Simulation summary

DFT (PBEsol) predicts that SbAsO4 in I41/a has a hole mass (harmonic mean over directions) of 1.017 m_e.